When PtNbNBr4 (space group P4) is calculated with r2SCAN+rVV10, the calculated least direct gap is 0.41 eV.